Calculated properties

crystal & symmetry & case & method & remark & result \\
\hline
amorphous Al$_2$O$_3$ surface carrying 7.2 × 10¹⁴ OH/cm² & - & band of the O-H stretch of OH bonded to Al (one mode per cell) at the reacting site before the step O-H* + SiMe3(NMe2) → O-SiMe3* + HNMe2, slab model with a cell area of 1.1 nm² & PBEsol & not checked against measurements; one small patch, and a learned potential made the glass; rough, from few k-points & infrared intensity (per cell, summed over both in-plane directions) 30 km/mol \\
aqueous Ge–Si cleavage intermediate of GeH(SiH$_3$)(OH)-SiH$_3$ (cluster model for SiGe) with HF as the attacking reagent & - & 3 further explicit waters, etchant at 1 mol/L, associative path; at this point: adduct & ωB97M-V/SMD//B3LYP-D4 & - & Ge-Si Wiberg bond order (bond to the leaving group) 0.97; intrinsic atomic orbital charge on the central Ge 0.50 e; intrinsic atomic orbital charge on the leaving Si 0.43 e; Ge-F Wiberg bond order (new bond) 0.47 \\
the aqueous cleavage of the Si-N bond of Si(OH)3-NH2 (a cluster model of silicon nitride) by HF with acetic acid & - & 3 further explicit waters, etchant at 1 mol/L, its parts already together, associative path & ωB97M-V/C-PCM//B3LYP-D4 & this method missed its lab check; ωB97M-V's Si-N barriers are far below those from measured etch rates & Gibbs energy barrier at 25 °C (largest rise from the reactants or any minimum reached first) 16.3 kJ/mol; log10 of the Eyring rate per bond in s⁻¹ (25 °C, 1 mol/L of preassociated etchant) 9.9 \\
one Bi atom on suspended graphene containing a single C vacancy & - & adsorption geometry, 71-atom sheet under periodic boundary conditions & r2SCAN+rVV10 & - & work function (on the atom's side) 4.12 eV \\
clean (100)-oriented TiN surface & - & RuO4 adsorbed, 1.16 nm² slab cell, gas phase at 10 Pa & transition-state theory on optB88-vdW//r2SCAN+rVV10 & not checked against measurements; the adsorbed molecule has a nearly broken bond & log10 of the equilibrium fractional coverage by the intact molecule, ignoring reactions (250 °C) 0.0 \\
conversion of the ring species cyclo[CCHCHCHCHCH]* to cyclo[CCCHCHCHCH]* with release of H* onto Ir(211) & - & - & optB88-vdW//rev-vdW-DF2 & the same calculation in rev-vdW-DF2 missed its lab check & activation barrier from the adsorbed reactant 1.03 eV \\
a-In–Ga–Zn–O with cation ratio In:Ga:Zn = 2:1:1 & - & Ga atom (bonded to 4 O; 3.90 Å from the defect) at interstitial H (charge +1; as a hydroxyl; nearest metals Ga at 2.5 Å, In at 2.7 Å, In at 3.0 Å, In at 3.3 Å and Zn at 3.5 Å) & LAK on r2SCAN geometries & such values missed their lab check; a learned potential made the glass; the sign means little, as η is near 1 & quadrupole coupling C_Q of ⁷¹Ga -13.1 MHz \\
bare Cu(111) substrate & - & ordered monolayer of the thiol C12H26S (R-SH → RS* + ½ H2, R = dodecyl), 1-molecule cell, 4.55 molecules/nm² & rev-vdW-DF2 & without the metal adatoms that real thiolates bind & number of gauche bonds in the tails 0 per cell; mean number of bonds to the surface 2 per molecule; mean bond length from the molecule's S to the surface's Cu 2.29 Å \\
amorphous Si3N4 with 4.3 NH2 and 4.3 NH per nm² & - & tricarbonyl(2,3-dimethylbutadiene)ruthenium adsorbed on a full inhibitor layer of butanal (bound by butanal → C4H8O*; 0.9 per nm²), 1.16 nm² cell & HSE06-D3(BJ)//r2SCAN+rVV10 & not checked against measurements; one patch of a glass that a learned potential made; the slab has a lower form & molecular adsorption energy (negative if bound) -0.87 eV \\
F adlayer on the Mo(111) surface & - & periodic surface cell of 1.2 square nanometres & optB88-vdW//rev-vdW-DF2 & the surface itself rearranges & mean formation energy per adsorbate (17.5 per nm², against F2(g)) -3.60 eV; mean formation energy per adsorbate (20.0 per nm², against F2(g)) -3.53 eV \\
reaction Ru(EtCp)2(g) + 5 H2(g) → Ru(s) + 7 C2H4(g) & - & - & ωB97M-V with measured sublimation enthalpies & this method missed its lab check & reaction enthalpy at 298 K 2.38 eV \\
divanadium nitride & P-31m & vacancy-mediated ruthenium diffusion, on the V sublattice, in a pair with one V vacancy & r2SCAN & this method missed its lab check; a lower path may be missing & activation energy of diffusion at a fixed vacancy concentration 2.20 eV \\
clean CoSi$_2$(111) with the surface stacking sequence Si/Co/Si & - & surface Co atom (bonded to 7 Si, and to C of the adsorbate; 0.3 Å below the adsorbate-free surface's top heavy atom) beside intact adsorbed W(CO)6, surface concentration Γ = 0.91 nm⁻² & r2SCAN+rVV10 & partly dissociated, with a bond stretched by over 18%; at best metastable, as a reacted form is lower & shortest bond length Co-Si 2.26 Å; longest bond length Co-Si 2.58 Å; bond length Co-C (to the adsorbate) 1.81 Å \\
ZrRuAs & P-62m & r2SCAN-optimized geometry & HSE06 & - & mean Fermi velocity 3.18 ×10⁵ m/s \\
the gas-phase ion-pair formation e⁻ + InMe(OSiMe3) → InMe⁺ + OSiMe3⁻ + e⁻ & - & - & r2SCAN-D4//ωB97X-D3(BJ) & not checked against measurements & thermochemical threshold energy at 0 K 7.20 eV \\
rhombohedral ZnInGaO4 & R3m, no. 160 & substitutional B impurity at the Zn site, ordered approximant, 1e20 defects/cc, each with charge +1, excl. free-carrier scattering, directional avg. & HSE06 (partly with r2SCAN force constants) + T-matrix and Boltzmann transport & the same calculation in r2SCAN missed its lab check on dopants that give free carriers; the defect's scattering is probably a little low; the real, disordered material conducts heat much less well & lattice thermal conductivity at 300 K (free paths limited by boundaries to 20 nm) 4.72 W/(m K); lattice thermal conductivity at 300 K (free paths limited by boundaries to 100 nm) 7.66 W/(m K); lattice thermal conductivity at 300 K (free paths limited by boundaries to 1000 nm) 12.6 W/(m K) \\